DFT results

tetragonal NbRh3Ga2 (space group No. 123) was studied in MS-PBEl, where its formation energy equals -0.71 eV/atom.
tetragonal Zr4Ta4HgAu3 (space group No. 107) was studied in PBEsol, where its formation energy equals -0.28 eV/atom.
Within r2SCAN, Sc2O (space group I41/amd) is found to have a formation energy of -2.17 eV/atom.
Within r2SCAN, rhombohedral ordered Hg0.8Mg0.2S0.8Se0.2 (space group No. 160) is found to have a formation energy of -0.48 eV/atom.
Within HSE06, tetragonal VGeP (space group No. 129) is found to have a formation energy of -0.37 eV/atom.
Within PET-OMAD-S (machine-learned potential), hexagonal ordered Lu2CS0.5Se0.5 (space group No. 187) is found to have a formation energy of -1.17 eV/atom.
trigonal SrLaPt2P2 (space group No. 164) was studied in HSE06 (remark: doubtful: it includes the strain energy of another functional's geometry), where its formation energy equals -1.41 eV/atom.
LaCo5Al2 (space group I4/mmm) was studied in PET-OMat-S (machine-learned potential), where its formation energy equals -0.07 eV/atom.
Within AM05, Sc3Te2Se (space group P-3m1) is found to have a formation energy of -1.29 eV/atom.
Within PET-OMat-S (machine-learned potential), Sc2ZrZnCu2Al3 (space group Amm2) is found to have a formation energy of -0.40 eV/atom.
Within HSE06, Ag2InSnSb2 (space group R3m) is found to have a formation energy of 0.08 eV/atom.
Within PET-OMAD-S (machine-learned potential), orthorhombic ordered ZnS0.6Se0.2Te0.2 (space group No. 44) is found to have a formation energy of -0.68 eV/atom.
Within PET-OMat-S+D3(BJ) (machine-learned potential), trigonal InGa5Sb6 (space group No. 156) is found to have a formation energy of -0.06 eV/atom.
trigonal Ni2Cu2Ge (space group No. 164) was studied in MS2 (remark: doubtful: it includes the strain energy of another functional's geometry), where its formation energy equals 0.03 eV/atom.
orthorhombic Ba2FeO3 (space group No. 71) was studied in LDA, where its formation energy equals -2.61 eV/atom.
triclinic Pd7PtIn4 (space group No. 2) was studied in HSE06, where its formation energy equals -0.70 eV/atom.
Within r2SCAN+D3(BJ), tetragonal LiZn2AlO4 (space group No. 121) is found to have a formation energy of -2.30 eV/atom.
rhombohedral TiSi3C4 (space group No. 160) was studied in RPA@r2SCAN, where its formation energy equals -0.21 eV/atom.
Within r2SCAN, orthorhombic Ta2Zr3 (space group No. 69) is found to have a formation energy of 0.13 eV/atom.
Within HSE06, orthorhombic In2Ga2AsBi3 (space group No. 25) is found to have a formation energy of -0.09 eV/atom.
Within r2SCAN-L, monoclinic Pt4Pd3Au5 (space group No. 8) is found to have a formation energy of -0.03 eV/atom.
Within r2SCAN+SOC, tetragonal Au2CdSiS4 (space group No. 121) is found to have a formation energy of -0.38 eV/atom.
Au2In5Sn3 (space group P1) was studied in PET-OMat-S (machine-learned potential), where its formation energy equals -0.12 eV/atom.
ScIn2AlN4 (space group R3m) was studied in PET-MAD-S 1.6+D3(BJ) (machine-learned potential), where its formation energy equals -0.89 eV/atom.
orthorhombic CsLi2Bi (space group No. 59) was studied in PET-MAD-S 1.6 (machine-learned potential), where its formation energy equals -0.62 eV/atom.
Within PBEsol, monoclinic CsAgH4N2 (space group No. 6) is found to have a formation energy of -0.08 eV/atom.
Within MACE-MPA-0 (machine-learned potential), tetragonal ordered Hf0.5Ti0.5Au (space group No. 99) is found to have a formation energy of -0.48 eV/atom.
hexagonal BaPtTe (space group No. 194) was studied in LDA (remark: doubtful: it includes the strain energy of another functional's geometry), where its formation energy equals -1.11 eV/atom.
Within optB86b-vdW, Ge2BiSbSe5 (space group R3m) is found to have a formation energy of -0.28 eV/atom.
Within HSE06, orthorhombic Ga5AlSb6 (space group No. 21) is found to have a formation energy of -0.26 eV/atom.
Within MACE-MPA-0 (machine-learned potential), trigonal BaCa2SrTaNbO9 (space group No. 156) is found to have a formation energy of -3.00 eV/atom.
orthorhombic CsLaLuF7 (space group No. 38) was studied in SOGGA, where its formation energy equals -3.79 eV/atom.